Computed values

## Ni5Zn4In in P4/mmm
DFT (r2SCAN) results
wavelength of the dip in R(λ): 390 nm
reflectivity at the bottom of the spectral dip: 28 %

## Ba2Au6GaSi in Fm-3m
DFT (r2SCAN) results
wavelength of the dip in R(λ): 520 nm
reflectivity at the bottom of the spectral dip: 26 %

## Pd6CuIn5 in Immm
DFT (r2SCAN) results
wavelength of the dip in R(λ): 500 nm
reflectivity at the bottom of the spectral dip: 36 %

## DyBi in Fm-3m
r2SCAN+rVV10 results
wavelength of the dip in R(λ): 570 nm
reflectivity at the bottom of the spectral dip: 41 %